Simulation summary

tetragonal dimanganese antimonide (P4/nmm), +3% uniaxial deformation along [001] | GGA-PBE | magnetization M: 0.0 μB per atom; vs experiment: unstrained Mn2Sb (P4/nmm): saturation moment per atom 0.624 μB
trigonal AlGa2In3P6 (P31m) | B3LYP | calculated bandgap: 2.2 eV
tetragonal CdHgTe2 (P-4m2) | r2SCAN+D3(BJ) | formation energy: -0.4 eV per atom
Pd5NiTe6 (P-3m1) | PET-OMat-S (machine-learned potential) | B_0: 90 GPa